Simulation summary

Within DFT-r2SCAN, Al$_2$CaGa$_2$LiZn$_4$ in C222, no. 21 (remark: doubtful: the cell and its end members may not have kept one structure) is found to have an E$_{mix}$ (ref. CaZn$_2$GaAl and LiZn$_2$GaAl, both I$\bar{4}$m2) of 4.060 meV/atom.